scalar-relativistic r2SCAN run on isolated system of one neutral fluorine atom and one neutral ruthenium atom, lowest electronic state found, spin-unrestricted finished: net number of unpaired spins at a separation of 0.5 Å = 3, net number of unpaired spins at a separation of 0.6 Å = 1, net number of unpaired spins at a separation of 0.7 Å = 1, net number of unpaired spins at a separation of 0.8 Å = 1, net number of unpaired spins at a separation of 0.9 Å = 1, net number of unpaired spins at a separation of 1 Å = 1
scalar-relativistic ωB97M-V run on isolated system of one neutral zinc atom and one neutral tellurium atom, lowest electronic state found, spin-unrestricted (remark: unlike r2SCAN's) finished: net number of unpaired spins at a separation of 0.4 Å = 2, net number of unpaired spins at a separation of 0.45 Å = 2, net number of unpaired spins at a separation of 0.6 Å = 0.00
scalar-relativistic CCSD(T) run on an isolated pair of neutral Br and La atoms, lowest electronic state found, spin-unrestricted (remark: unlike r2SCAN's) finished: net number of unpaired spins at a separation of 0.45 Å = 0.00, net number of unpaired spins at a separation of 1.3 Å = 2, net number of unpaired spins at a separation of 1.6 Å = 0.00, net number of unpaired spins at a separation of 1.8 Å = 0.00, net number of unpaired spins at a separation of 2 Å = 0.00, net number of unpaired spins at a separation of 2.2 Å = 0.00
scalar-relativistic CCSD(T) run on isolated system of one neutral chromium atom and one neutral arsenic atom, lowest electronic state found, spin-unrestricted (remark: unlike r2SCAN's) finished: net number of unpaired spins at a separation of 1.3 Å = 3
scalar-relativistic Hartree-Fock run on isolated system of one neutral antimony atom and one neutral tantalum atom, lowest electronic state found, spin-unrestricted (remark: unlike r2SCAN's) finished: net number of unpaired spins at a separation of 0.5 Å = 2, net number of unpaired spins at a separation of 1.3 Å = 4, net number of unpaired spins at a separation of 1.5 Å = 4, net number of unpaired spins at a separation of 1.6 Å = 4, net number of unpaired spins at a separation of 1.8 Å = 4
scalar-relativistic MP2 run on an isolated pair of neutral Fe and Rb atoms, lowest electronic state found, spin-unrestricted (remark: unlike r2SCAN's) finished: net number of unpaired spins at a separation of 2 Å = 1
scalar-relativistic Hartree-Fock run on isolated system of one neutral chlorine atom and one neutral niobium atom, lowest electronic state found, spin-unrestricted (remark: unlike r2SCAN's) finished: net number of unpaired spins at a separation of 0.4 Å = 2, net number of unpaired spins at a separation of 0.45 Å = 2, net number of unpaired spins at a separation of 0.5 Å = 2, net number of unpaired spins at a separation of 1 Å = 2, net number of unpaired spins at a separation of 1.1 Å = 6, net number of unpaired spins at a separation of 1.3 Å = 4
scalar-relativistic r2SCAN run on isolated system of one neutral silver atom and one neutral tellurium atom, lowest electronic state found, spin-unrestricted finished: net number of unpaired spins at a separation of 2.4 Å = 1